[r2SCAN meta-GGA] amorphous InGaZnO4 of low density (5.24 g/cm³), In atom (with a share of the trapped electrons; neighbours O at 2.03, 2.19 and 2.20 Å; nearest metal In at 2.77 Å; 1.98 Å from the defect) at an O vacancy (charge 0; the missing O was bonded to 3 In and 1 Zn; nearest metals In at 1.5 Å, In at 2.0 Å, Zn at 2.8 Å, In at 2.8 Å and In at 3.3 Å) (remark: a learned potential made the glass): s-electron gain inside the atomic sphere vs. the same atom with no defect = 0.14